{"formula": "Hf2Ti2N3", "sg": "C2/m", "xc": "optB88-vdW", "calculated bandgap [eV]": 0.00}